DFT results

Ag12Sn3Sb (space group Pmm2)
functional: PET-OMat-S (machine-learned potential)
B0: 74 GPa

rocksalt zinc telluride (space group Fm-3m)
functional: MACE-MPA-0 (machine-learned potential)
B0: 47 GPa
expt.: ZnTe (zincblende, F-43m): bulk modulus 51 GPa

zincblende SiGe
functional: GFN1-xTB (tight binding)
B0: 76 GPa

Ge₄SSeTe₂ (space group C2/m)
functional: MACE-MPA-0 (machine-learned potential)
B0: 56 GPa